Calculated properties

CaAu6Si2 (space group P4/mmm, #123) was studied in DFT-r2SCAN, where its interband contribution to ε2 at 0.5 eV equals 48, its interband contribution to ε2 at 0.75 eV equals 31, its interband contribution to ε2 at 1 eV equals 25, its interband contribution to ε2 at 1.25 eV equals 28, its interband contribution to ε2 at 1.5 eV equals 29 and its interband contribution to ε2 at 2 eV equals 17.
Mg8AuAl2 (space group Immm) was studied in DFT-r2SCAN, where its interband contribution to ε2 at 3 eV equals 7.4 and its interband contribution to ε2 at 5 eV equals 1.3.
PdAgSn2 (space group P-3m1, #164) was studied in DFT-r2SCAN, where its interband contribution to ε2 at 3 eV equals 5.8 and its interband contribution to ε2 at 5 eV equals 4.0.
Within DFT-r2SCAN, Ca5ScMg6 (space group Immm, #71) is found to have an interband contribution to ε2 at 3 eV of 6.5 and an interband contribution to ε2 at 5 eV of 2.4.
Mg3Zr12Ti (space group P4/mmm, #123) was studied in DFT-r2SCAN, where its interband contribution to ε2 at 0.5 eV equals 92, its interband contribution to ε2 at 0.75 eV equals 74, its interband contribution to ε2 at 1 eV equals 55, its interband contribution to ε2 at 1.25 eV equals 42, its interband contribution to ε2 at 1.5 eV equals 30 and its interband contribution to ε2 at 2 eV equals 20.
ZrTa3C4 (space group I4/mmm, #139) was studied in DFT-r2SCAN, where its interband contribution to ε2 at 0.5 eV equals 40, its interband contribution to ε2 at 0.75 eV equals 14, its interband contribution to ε2 at 1 eV equals 9.6, its interband contribution to ε2 at 1.25 eV equals 10, its interband contribution to ε2 at 1.5 eV equals 8.9 and its interband contribution to ε2 at 2 eV equals 5.6.
BaScPd (space group P4/nmm) was studied in DFT-r2SCAN, where its interband contribution to ε2 at 0.5 eV equals 40, its interband contribution to ε2 at 0.75 eV equals 26, its interband contribution to ε2 at 1 eV equals 22, its interband contribution to ε2 at 1.25 eV equals 27, its interband contribution to ε2 at 1.5 eV equals 23 and its interband contribution to ε2 at 2 eV equals 11.
Within DFT-r2SCAN, YPd4In6 (space group I-42m, #121) is found to have an interband contribution to ε2 at 0.5 eV of 37, an interband contribution to ε2 at 0.75 eV of 36, an interband contribution to ε2 at 1 eV of 41, an interband contribution to ε2 at 1.25 eV of 28, an interband contribution to ε2 at 1.5 eV of 18 and an interband contribution to ε2 at 2 eV of 25.
Hf3Nb3Al2 (space group Pmmm, #47) was studied in DFT-r2SCAN, where its interband contribution to ε2 at 0.5 eV equals 68, its interband contribution to ε2 at 0.75 eV equals 50, its interband contribution to ε2 at 1 eV equals 36, its interband contribution to ε2 at 1.25 eV equals 33, its interband contribution to ε2 at 1.5 eV equals 31 and its interband contribution to ε2 at 2 eV equals 25.
Y3MgCuAu2In2 (space group Amm2) was studied in DFT-r2SCAN, where its interband contribution to ε2 at 0.5 eV equals 35, its interband contribution to ε2 at 0.75 eV equals 30, its interband contribution to ε2 at 1 eV equals 37, its interband contribution to ε2 at 1.25 eV equals 34, its interband contribution to ε2 at 1.5 eV equals 26 and its interband contribution to ε2 at 2 eV equals 17.
Mo4AlGeC2 (space group P-6m2, #187) was studied in DFT-r2SCAN, where its interband contribution to ε2 at 3 eV equals 16 and its interband contribution to ε2 at 5 eV equals 10.
Within DFT-r2SCAN, Zr6TiGa2 (space group P-62m) is found to have an interband contribution to ε2 at 3 eV of 17 and an interband contribution to ε2 at 5 eV of 8.2.
Within DFT-r2SCAN, Ni2PtSn (space group Fm-3m, #225) is found to have an interband contribution to ε2 at 3 eV of 10 and an interband contribution to ε2 at 5 eV of 8.9.
Within DFT-r2SCAN, SrCuIn6 (space group P4/mmm, #123) is found to have an interband contribution to ε2 at 3 eV of 13 and an interband contribution to ε2 at 5 eV of 3.0.
Nb14IrPd (space group Cmmm, #65) was studied in DFT-r2SCAN, where its interband contribution to ε2 at 0.5 eV equals 148, its interband contribution to ε2 at 0.75 eV equals 85, its interband contribution to ε2 at 1 eV equals 57, its interband contribution to ε2 at 1.25 eV equals 43, its interband contribution to ε2 at 1.5 eV equals 36 and its interband contribution to ε2 at 2 eV equals 26.
Within DFT-r2SCAN, Ti6IrCu (space group I4/mmm, #139) is found to have an interband contribution to ε2 at 3 eV of 16 and an interband contribution to ε2 at 5 eV of 8.6.
NiBi3Te (space group P21/m, #11) was studied in r2SCAN+rVV10, where its interband contribution to ε2 at 0.5 eV equals 42, its interband contribution to ε2 at 0.75 eV equals 35, its interband contribution to ε2 at 1 eV equals 32, its interband contribution to ε2 at 1.25 eV equals 30, its interband contribution to ε2 at 1.5 eV equals 28 and its interband contribution to ε2 at 2 eV equals 27.
Sc6Rh2Au (space group Immm, #71) was studied in DFT-r2SCAN, where its interband contribution to ε2 at 3 eV equals 11 and its interband contribution to ε2 at 5 eV equals 7.6.
Sc3AuZn8 (space group R3m) was studied in DFT-r2SCAN, where its interband contribution to ε2 at 0.5 eV equals 98, its interband contribution to ε2 at 0.75 eV equals 69, its interband contribution to ε2 at 1 eV equals 52, its interband contribution to ε2 at 1.25 eV equals 37, its interband contribution to ε2 at 1.5 eV equals 28 and its interband contribution to ε2 at 2 eV equals 19.
Within DFT-r2SCAN, Ba2PtAu3Ge4 (space group P-4m2, #115) is found to have an interband contribution to ε2 at 3 eV of 8.9 and an interband contribution to ε2 at 5 eV of 7.2.
Ni4Al (space group I4/m, #87) was studied in DFT-r2SCAN, where its interband contribution to ε2 at 0.5 eV equals 71, its interband contribution to ε2 at 0.75 eV equals 51, its interband contribution to ε2 at 1 eV equals 40, its interband contribution to ε2 at 1.25 eV equals 38, its interband contribution to ε2 at 1.5 eV equals 30 and its interband contribution to ε2 at 2 eV equals 19.
Ti3ZnB4 (space group Pmmm, #47) was studied in DFT-r2SCAN, where its interband contribution to ε2 at 0.5 eV equals 37, its interband contribution to ε2 at 0.75 eV equals 45, its interband contribution to ε2 at 1 eV equals 32, its interband contribution to ε2 at 1.25 eV equals 28, its interband contribution to ε2 at 1.5 eV equals 26 and its interband contribution to ε2 at 2 eV equals 22.
Y6CuAu5 (space group Cmmm, #65) was studied in DFT-r2SCAN, where its interband contribution to ε2 at 3 eV equals 6.8 and its interband contribution to ε2 at 5 eV equals 7.2.
Within DFT-r2SCAN, Sr3Pd6Ga2 (space group Im-3m, #229) is found to have an interband contribution to ε2 at 3 eV of 9.3 and an interband contribution to ε2 at 5 eV of 3.6.
Ba2PdPtBi4 (space group Amm2, #38) was studied in r2SCAN+rVV10, where its interband contribution to ε2 at 0.5 eV equals 50, its interband contribution to ε2 at 0.75 eV equals 37, its interband contribution to ε2 at 1 eV equals 23, its interband contribution to ε2 at 1.25 eV equals 19, its interband contribution to ε2 at 1.5 eV equals 17 and its interband contribution to ε2 at 2 eV equals 12.
Within DFT-r2SCAN, Pt3Cu4Au (space group I4/mmm, #139) is found to have an interband contribution to ε2 at 0.5 eV of 88, an interband contribution to ε2 at 0.75 eV of 49, an interband contribution to ε2 at 1 eV of 33, an interband contribution to ε2 at 1.25 eV of 26, an interband contribution to ε2 at 1.5 eV of 24 and an interband contribution to ε2 at 2 eV of 15.
CaMg3Zn4 (space group Pmma) was studied in DFT-r2SCAN, where its interband contribution to ε2 at 3 eV equals 5.7 and its interband contribution to ε2 at 5 eV equals 3.1.
D022 Mn3Ge was studied in DFT-r2SCAN, where its interband contribution to ε2 at 0.5 eV equals 28, its interband contribution to ε2 at 0.75 eV equals 24, its interband contribution to ε2 at 1 eV equals 22, its interband contribution to ε2 at 1.25 eV equals 19, its interband contribution to ε2 at 1.5 eV equals 26 and its interband contribution to ε2 at 2 eV equals 21.
Within DFT-r2SCAN, Sc2Ru3Sn (space group Cmmm, #65) is found to have an interband contribution to ε2 at 0.5 eV of 37, an interband contribution to ε2 at 0.75 eV of 28, an interband contribution to ε2 at 1 eV of 24, an interband contribution to ε2 at 1.25 eV of 13, an interband contribution to ε2 at 1.5 eV of 8.9 and an interband contribution to ε2 at 2 eV of 14.
CaSc2Pd3 (space group P4/mmm, #123) was studied in DFT-r2SCAN, where its interband contribution to ε2 at 3 eV equals 4.8 and its interband contribution to ε2 at 5 eV equals 12.
Within DFT-r2SCAN, La2Pd4Zn3Al (space group P-4m2) is found to have an interband contribution to ε2 at 3 eV of 7.5 and an interband contribution to ε2 at 5 eV of 4.5.
Within DFT-r2SCAN, Ca2InGe (space group Amm2) is found to have an interband contribution to ε2 at 0.5 eV of 1.7, an interband contribution to ε2 at 0.75 eV of 3.9, an interband contribution to ε2 at 1 eV of 8.8, an interband contribution to ε2 at 1.25 eV of 8.1, an interband contribution to ε2 at 1.5 eV of 14 and an interband contribution to ε2 at 2 eV of 22.